Simulation summary

At the r²SCAN level, SnO₂:Sb (P42/mnm, 2.08% of Sn sites, [Sb] = 5.7×10²⁰ cm⁻³) (neutral dopants arranged periodically, fixed undoped r2SCAN cell, without spin-orbit interaction) (remark: not checked against measurements) shows a number of delocalised electrons contributed per dopant of 1.